SrAu<sub>11</sub>In (space group C2/m) by DFT-r2SCAN (remark: −1.18 eV on another face) => r2SCAN-calculated adsorption energy E<sub>ads</sub> for COOH -1.45 eV
Zr<sub>6</sub>N (space group P-3m1), (10-13)-oriented surface by DFT-r2SCAN => specific surface energy 1.83 J/m²
Nb<sub>3</sub>Be<sub>2</sub>B<sub>2</sub> (space group Immm) by DFT-r2SCAN => ΔH<sub>f</sub> -0.62 eV/atom
BiSb (bismuth antimonide) (space group R3m) by DFT-HSE06 (remark: without spin-orbit coupling) => computed band gap 0.05 eV
Y<sub>8</sub>NbV<sub>7</sub>O<sub>32</sub> (space group I-4) by B3LYP => net magnetization 0.00 Bohr magnetons per atom
BaZn2Si2O7 (space group Cmcm) by DFT-r2SCAN => low-frequency dielectric constant 8.9
Cu2ZnSiTeS3 (space group Cm) by TASK => computed difference between the minimum direct gap and the fundamental gap with the TASK functional 0.03 eV
PbS (space group Cmcm), interstitial Ge by the study of a defect (r2SCAN+rVV10, against HSE06's band edges) => E<sub>f</sub>(defect) at E<sub>F</sub> = (E<sub>V</sub> + E<sub>C</sub>)/2 for the most favorable chemical potentials 1.25 eV, formation energy of the interstitial with the Fermi level at midgap, referenced to the pure element 1.25 eV
Sr<sub>3</sub>PbO<sub>4</sub> (space group Pmn2<sub>1</sub>) by DFT-HSE06 => computed band gap 3.42 eV
Y<sub>4</sub>Mg<sub>3</sub>Sn (space group R-3m) by r2SCAN+rVV10 => elongation ratio of the Wulff shape 1.03, ECS flatness 1, average surface energy of the equilibrium crystal shape 1.17 J/m², formation energy of a 5 nm nanoparticle -0.083 eV/atom, degree of sphericity of the equilibrium crystal habit 0.96
RhPt<sub>3</sub> (space group I4/mmm) by DFT-r2SCAN => compression modulus 253 GPa
Ba<sub>2</sub>PtO<sub>3</sub> (space group Imm2) by DFT-r2SCAN => compression modulus 100 GPa